DFT results

crystal	symmetry	case	method	remark	result
orthorhombic ordered Hg₀.₅Mg₀.₅S₀.₂₅Te₀.₅Se₀.₂₅	Amm2, #38	-	PBEsol	-	atomic volume 29.5 Å3/atom
trigonal Co-Ni-Cu-Al compound CoNiCuAl₃	P3m1, #156	-	MS-PBEl	-	density of states within about 0.2 eV of the Fermi energy 0.411 states/eV per atom
monoclinic C1 Ge6 Sn1	Pm, #6	-	PBEsol	-	ΔHf 0.32 eV/atom
trigonal beryllium zinc telluride BeZn₂Te₃	P3m1, #156	-	PBEsol	-	atomic volume 25.9 Å3/atom
Mg6ZnO7	I4/mmm	+2.4% biaxial strain in the (110) plane	r2SCAN	-	cell parameter a 2.989 angstrom; cell parameter along the c axis 30.16 angstrom; theoretical density 3.986 g/cm3; ⟨dNN⟩ 2.072 angstrom; d_min(Zn–first shell) 2.072 angstrom; longest Zn bond length in the first coordination shell 2.191 angstrom
tetragonal ordered TiPdNiIn₀.₅Al₀.₅	P-4m2, #115	-	r2SCAN	-	calculated band gap 0.00 eV
monoclinic Nb-Zn compound NbZn	P2₁/m, #11	on the lattice of MoZn	HSE06	doubtful	average vF 4.054 10⁵ m/s
tetragonal Cd2 O1 Te1	I-42d, #122	+1.5% biaxial strain in the (001) plane	HSE06	-	atomic volume 23.9 Å3/atom
trigonal Ge1 Si5	P3m1, #156	at 1.5 GPa	PET-MAD-S 1.6 (machine-learned potential)	-	direction-averaged lattice contribution to the thermal conductivity at 300 K 72.16 W/mK; lattice contribution to the thermal conductivity normal to the c axis at 300 K 82.49 W/mK; lattice thermal conductivity in the c direction at 300 K 51.51 W/mK; isotopically pure lattice thermal conductivity κ_pure at 300 K, averaged over x, y and z 81.46 W/mK
Ga2Al3P4As	Imm2	-1.2% biaxial strain in the (010) plane	GFN1-xTB (tight binding)	-	atomic volume 21.5 Å3/atom
Ba2TiSnO6	Fm-3m	-	PBEsol	-	ΔHf -2.77 eV/atom
rhombohedral Sc-Mn-Fe-Co compound ScMnFe₃Co	R3m, #160	-	LDA	-	density of states within about 0.4 eV of the Fermi energy 1.089 states/eV per atom; spin polarisation in the vicinity of the Fermi level -1.27 %; max. atomic spin moment ms 3.324 Bohr magnetons
rhombohedral barium rhodium arsenide BaRh₂As	R-3m, #166	on the lattice of BaRh2Sb	r²SCAN+rVV10	-	calculated band gap 0.00 eV
monoclinic Ga1 Sb3 Se3 Te3	Pm, #6	-	BEEF-vdW	-	atomic volume 31.2 Å3/atom
Ti5Ir	P4/mmm	-	r2SCAN	-	atomic volume 16.4 Å3/atom
tetragonal Br2 Cs2 O1 Rb2	I4/mmm, #139	-	r2SCAN	-	ΔHf -1.64 eV/atom